When the initial uptake of tricarbonyl(trimethylenemethane)ruthenium after the inhibitor hexafluoroacetylacetone (enol) (100 Pa; a full layer wherever it stays) on bare TiN(100) versus amorphous SiO2 with 4.1 OH per nm² (precursor at 10 Pa) is calculated with transition-state theory on r²SCAN+rVV10 (no better than guessing on published processes) (remark: this method missed its lab check on sticking probabilities; first steps on ideal surfaces, not a film's selectivity; one patch of a glass that a learned potential made; the limits are for a further step that takes 1 s or no time; the reference surface relaxed to a lower form; the slab has a lower form; this approach missed its lab check on selectivity; uptake on TiN(100) may be too low), the lower limit of log10 of the uptake rate on TiN(100) over that on SiO₂ at 250 °C is -30.4, the lower limit of log10 of the uptake rate on TiN(100) over that on SiO₂ at 350 °C is -25.6, the upper limit of the base-10 logarithm of the uptake rate on TiN(100) relative to SiO₂ at 250 °C is -28.9 and the upper limit of the base-10 logarithm of the uptake rate on TiN(100) relative to SiO₂ at 350 °C is -22.3.